Calculated properties

r²SCAN gives H at the coincidence interface of Cu(111) with Mo(110) (most stable site, one solute atom per 1.11 nm², matched at 10:8 surface cells, rotated by 5.3°, Mo strained by 0.3% and -1.7%) (remark: an idealized interface, with no sites tried inside the Mo) a nearest Cu neighbour distance from the H solute of 1.92 angstrom, a nearest Mo neighbour distance from the H solute of 1.94 angstrom, a Bader charge of the H solute of -0.41 e and a H solute Voronoi volume of 7.6 Å^3.